First-principles data

[PET-MAD-S 1.6 (machine-learned potential)] Bi₂CdPb (space group P4̄m2) (remark: doubtful: it relaxed to a cell whose proportions differ from the given one's by over 8%): formation energy = 0.07 eV per atom
[PET-OMAD-S (machine-learned potential)] Ag₂CaHfSn₄ (space group P4/mmm): formation energy = -0.31 eV per atom